First-principles data

Compound, Space group, Case, Theory, Remark, Result
chalcopyrite MgSiN2, -, "(110) slab, 8.2 Å film", GGA-PBEsol, -, mean NN distance 1.792 Å; film thickness (nucleus to nucleus) 6.918 Å; shortest interatomic distance d_min 1.642 Å
AgBiS2, R-3m, "(11-20) surface, 4.0 Å film", GGA-PBE, -, mean NN distance 2.441 Å; film thickness (nucleus to nucleus) 2.056 Å; shortest interatomic distance d_min 2.404 Å
monoclinic Nb2O5 (niobium oxide), P2_1/m, "nanosheet, 2 layers", PBE+D3(BJ), -, mean NN distance 1.828 Å; thickness d from the bottommost to the topmost atom 14.69 Å; average interlayer distance d 7.119 Å
3R-WS2, R3m, "sheet, 5 layers", PBE+D3(BJ), -, mean NN distance 2.408 Å; thickness d from the bottommost to the topmost atom 27.36 Å; average interlayer distance d 6.052 Å
monoclinic C1 N1 Nb1 W1, Cm, "(010) slab, 4.4 Å film", DFT-LDA, -, mean NN distance 2.053 Å; film thickness (nucleus to nucleus) 2.837 Å; shortest interatomic distance d_min 1.974 Å
delta-AuSn, P63/mmc, "(11-20) surface, 6.5 Å film", DFT-LDA, -, mean NN distance 2.773 Å; film thickness (nucleus to nucleus) 4.313 Å; shortest interatomic distance d_min 2.737 Å
EuGe2-type CaSi2, -, "(11-20) slab, 7.8 Å film", GGA-PBEsol, -, mean NN distance 2.622 Å; film thickness (nucleus to nucleus) 6.301 Å; shortest interatomic distance d_min 2.306 Å
trigonal Ru-Pt-Ni compound Ru2PtNi, P3m1, "(11-20) slab, 5.4 Å film", GGA-PBEsol, -, mean NN distance 2.477 Å; film thickness (nucleus to nucleus) 4.034 Å; shortest interatomic distance d_min 2.421 Å
rock-salt TiN, Fm-3m, "(110) surface, 10.3 Å film", DFT-LDA, -, mean NN distance 2.030 Å; film thickness (nucleus to nucleus) 8.791 Å; shortest interatomic distance d_min 1.962 Å
Hf2Zr4C3N3, C2/m, "(100) surface, 14.7 Å film", GGA-PBE, -, mean NN distance 2.229 Å; film thickness (nucleus to nucleus) 13.06 Å; shortest interatomic distance d_min 2.132 Å
monoclinic WMoTe4 (tungsten molybdenum telluride), Cm, "nanosheet, 2 layers", PBE+D3(BJ), -, mean NN distance 2.714 Å; thickness d from the bottommost to the topmost atom 10.51 Å; average interlayer distance d 6.870 Å
orthorhombic As3 Ga3 In2 P2, Imm2, "(010) slab, 8.1 Å film", GGA-PBEsol, -, mean NN distance 2.439 Å; film thickness (nucleus to nucleus) 6.681 Å; shortest interatomic distance d_min 2.377 Å
trigonal HfZr2N3 (hafnium zirconium nitride), P-3m1, "(10-10) slab, 8.3 Å film", GGA-PBEsol, -, mean NN distance 2.140 Å; film thickness (nucleus to nucleus) 7.029 Å; shortest interatomic distance d_min 2.021 Å
pyrite FeSe2, -, "(001) slab, 11.4 Å film", GGA-PBEsol, doubtful, mean NN distance 2.300 Å; film thickness (nucleus to nucleus) 9.902 Å; shortest interatomic distance d_min 2.241 Å
NiIrSi2, Pmn21, "(100) surface, 6.9 Å film", r2SCAN meta-GGA, -, mean NN distance 2.285 Å; film thickness (nucleus to nucleus) 5.036 Å; shortest interatomic distance d_min 2.221 Å
Ni2GeSi, Pmn21, "(100) surface, 8.5 Å film", GGA-PBE, -, mean NN distance 2.296 Å; film thickness (nucleus to nucleus) 6.896 Å; shortest interatomic distance d_min 2.243 Å
monoclinic TaNbP2 (tantalum niobium phosphide), Cm, "(010) slab, 5.0 Å film", GGA-PBE, -, mean NN distance 2.459 Å; film thickness (nucleus to nucleus) 3.426 Å; shortest interatomic distance d_min 2.376 Å
rhombohedral Cu1 I1 In1 P1, R3m, "(11-20) slab, 6.2 Å film", DFT-LDA, -, mean NN distance 2.352 Å; film thickness (nucleus to nucleus) 4.709 Å; shortest interatomic distance d_min 2.183 Å
AlN, -, "(001) film, about 10 Å thick, with Sc for the outermost Al", GGA-PBEsol, -, mean NN distance 2.023 Å; thickness d from the bottommost to the topmost atom 8.405 Å; separation between a replacement atom and the closest atom in the rest of the thin film 2.028 Å
rhombohedral Al2 As1 P1, R3m, "(11-20) slab, 7.9 Å film", GGA-PBE, -, mean NN distance 2.381 Å; film thickness (nucleus to nucleus) 6.628 Å; shortest interatomic distance d_min 2.341 Å
rhombohedral ZrTi3N4 (zirconium titanium nitride), R-3m, "(11-20) slab, 6.1 Å film", GGA-PBE, -, mean NN distance 2.022 Å; film thickness (nucleus to nucleus) 4.691 Å; shortest interatomic distance d_min 1.952 Å
monoclinic Ru-Rh compound Ru2Rh, C2/c, "(001) slab, 6.4 Å film", DFT-LDA, -, mean NN distance 2.556 Å; film thickness (nucleus to nucleus) 4.197 Å; shortest interatomic distance d_min 2.541 Å
GaAl4P2Sb3, R3m, "(11-20) surface, 6.2 Å film", GGA-PBEsol, -, mean NN distance 2.500 Å; film thickness (nucleus to nucleus) 4.991 Å; shortest interatomic distance d_min 2.321 Å
hexagonal Li3Sb (lithium antimonide), P6_3/mmc, "(11-20) slab, 9.1 Å film", DFT-LDA, -, mean NN distance 2.617 Å; film thickness (nucleus to nucleus) 7.027 Å; shortest interatomic distance d_min 2.555 Å
L11 NiCu, R-3m, "(10-10) slab, 4.9 Å film", DFT-LDA, -, mean NN distance 2.378 Å; film thickness (nucleus to nucleus) 4.148 Å; shortest interatomic distance d_min 2.325 Å
B20 CrSi, -, "(001) slab, 9.1 Å film", GGA-PBEsol, doubtful, mean NN distance 2.305 Å; film thickness (nucleus to nucleus) 7.686 Å; shortest interatomic distance d_min 2.215 Å
ZnSe, -, "(110) film, about 12 Å thick, with Te for the outermost Se", GGA-PBEsol, -, mean NN distance 2.432 Å; thickness d from the bottommost to the topmost atom 10.85 Å; separation between a replacement atom and the closest atom in the rest of the thin film 2.529 Å
hcp Cu, -, "(0001) slab, 6.2 Å film", GGA-PBEsol, -, mean NN distance 2.507 Å; film thickness (nucleus to nucleus) 4.087 Å; shortest interatomic distance d_min 2.507 Å
BeAlB, F-43m, "(110) surface, 7.0 Å film", GGA-PBEsol, -, mean NN distance 2.090 Å; film thickness (nucleus to nucleus) 5.375 Å; shortest interatomic distance d_min 2.042 Å
Co-Cu compound CoCu4, -, "thin (100)-oriented layer, about 7 Å thick ({211} on the underlying cubic axes), with Ru for the outermost Cu", GGA-PBEsol, -, mean NN distance 2.413 Å; thickness d from the bottommost to the topmost atom 6.573 Å; separation between a replacement atom and the closest atom in the rest of the thin film 2.333 Å
monoclinic Ni-Pt compound NiPt, C2/m, "(100) slab, 13.1 Å film", GGA-PBE, -, mean NN distance 2.597 Å; film thickness (nucleus to nucleus) 10.96 Å; shortest interatomic distance d_min 2.590 Å
4H-SnS2, P63mc, "sheet, 4 layers", PBE+D3(BJ), -, mean NN distance 2.582 Å; thickness d from the bottommost to the topmost atom 20.50 Å; average interlayer distance d 5.843 Å